Calculated properties

At the DFT-r2SCAN level, the (110) surface of Mg2C [Fm-3m] (11.5 Å film) shows an electron affinity χ of 3.3 eV.
At the DFT-r2SCAN level, TiGeO4(100) [No. 12] (14.0 Å film) shows an electron affinity χ of 4.1 eV.
According to HISS, RbFr4Br5(001) [No. 71] (12.8 Å film) has an electron affinity χ of 1.6 eV.